| Compound | Symmetry | Theory | Average volume per atom [Å³/atom] |
|---|---|---|---|
| SnSi₅Ge₆ | Pmm2 | LDA | 22 |